Li₃Zn₃Ti₆O₁₆ (space group No. 4)
functional: r2SCAN+U
shear elastic modulus: 68 GPa
elastic modulus: 174 GPa

ilmenite-type ZnGeO3 (space group R-3)
functional: r²SCAN
shear elastic modulus: 63 GPa
elastic modulus: 169 GPa